compound, space group, system, theory, result
Ba3AgU2S9, P3m1, -, r2SCAN+rVV10, cohesive energy 5.04 eV/atom; density 5.33 g/cm³
orthorhombic Ir2 Si2 Y3, Pbcm, Mössbauer signal from 193Ir nuclei, r2SCAN, quadrupole splitting (Ir) 5.33 mm/s; field gradient Vzz (Ir) 34.4 ×10²¹ V/m²; field gradient's asymmetry (Ir) 0.17